the reaction AlH2(dmap)* → AlH2* + dmap* on Al/Cu-terminated η2-CuAl(001) (axes b < c < a), dmap: 1-dimethylamino-2-propoxide / rev-vdW-DF2 (remark: this method missed its lab check) / transition-state energy relative to the adsorbed reactant: 1.77 eV / transition-state energy referenced to the vapor-phase reactant: -0.89 eV
reaction Ru(EtCp)(dmpd)* → Ru(cyclo[C(CH2CH3)CCHCHCH])(dmpd)* + H* on Ru(10-15) precovered with 1.2 dmpd per nm², 1.69 nm² cell, dmpd: 2,4-dimethylpentadienyl / optB88-vdW//rev-vdW-DF2 (remark: the same calculation in rev-vdW-DF2 missed its lab check on clean surfaces' barriers) / transition-state energy relative to the adsorbed reactant: 0.33 eV / transition-state energy referenced to the vapor-phase reactant: -1.80 eV
the reaction Ru(chd)(CO)* → Ru(chd)* + CO* on Al/Ru-terminated RuAl(110), chd: 1,3-cyclohexadiene / RPBE//rev-vdW-DF2 / transition-state energy relative to the adsorbed reactant: 0.25 eV
the reaction Si2H6* → SiH3SiH2* + H* on Si-terminated MnP-type RhSi(011) (axes b < a < c) precovered with 4.4 PF3 per nm², 1.58 nm² cell / r2SCAN+rVV10//rev-vdW-DF2 (remark: the same calculation in rev-vdW-DF2 missed its lab check on clean surfaces' barriers; an adsorbed state may be short-lived; the top lies below the separated reactants or products) / transition-state energy relative to the adsorbed reactant: -0.05 eV / activation barrier for the back reaction starting from separately adsorbed products: 0.63 eV